At the PBEsol level, Ca2ScTaO6 (R-3) shows a calculated E$_g$ (direct) of 3.728 eV. At the r²SCAN level, InAu2Sb (Pm) shows a mean atomic volume of 22.1 Å³/atom. At the PBEsol level, La$_4$S$_2$TeSeH$_4$ (C2/m, #12) (+1.6% biaxial strain parallel to (001)) shows a min. optical phonon freq. at Γ (imag. as negative) of 80.52 1/cm, a mean electronic dielectric constant ε$_∞$ of 8.452 and a static refractive index n(0) averaged over directions of 2.907. At the rVV10 level, PbCl$_4$ (I$\bar{4}$2m, #121) (at p = 3 GPa) shows a min. optical phonon freq. at Γ (imag. as negative) of 55.80 1/cm. At the rVV10 level, SnHf$_2$S$_2$Se$_4$ (P3m1, #156) (+1.5% biaxial strain parallel to (0001)) shows a min. optical phonon freq. at Γ (imag. as negative) of 17.53 1/cm. According to r2SCAN+D3(BJ), SnCaK$_2$O$_4$ (P2/m, #10) has a mean electronic dielectric constant ε$_∞$ of 3.336 and a static refractive index n(0) averaged over directions of 1.827. According to PBEsol, PbZnSe2 (Pmn21) has a transverse sound velocity v$_t$ of the polycrystalline aggregate of 1.156 km s⁻¹ and a Debye temperature derived from elastic moduli of 129.4 K. According to HSE06, Ru$_3$Zr$_2$Hf (P4/mmm, #123) has a calculated energy band gap of 0.00 eV. According to PBEsol, AgCu2PS4 (I-42m) (remark: doubtful) has a static k value of 11.5. According to HSE06, Cs$_3$TeF (Pm$\bar{3}$m, #221) has a mean atomic volume of 40.5 Å³/atom. According to DD-r2SCANH, K2MgGeO4 (I-4) has a calculated energy band gap of 7.66 eV. According to r²SCAN, GaInLi$_2$Se$_4$ (I$\bar{4}$, #82) (at p = 3 GPa) has a volume change of -6.769 %. At the HSE06 level, B3N2P (I-4m2) shows a calculated E$_g$ (direct) of 2.718 eV. According to r²SCAN, Tl2Se (P-3m1) (remark: without LO-TO splitting) has a highest phonon wavenumber at q = 0 (without LO–TO splitting) of 105 1/cm. At the r²SCAN level, Nb$_2$SrPb$_3$O$_9$ (P$\bar{3}$m1, #164) shows a mean atomic volume of 15.9 Å³/atom. According to PBEsol, Au$_2$MgO$_4$ (I4$_1$/a, #88) (remark: doubtful: two programs disagree under PBEsol) has a hole effective mass m$_h$* harmonically averaged over directions of 0.880 m_e.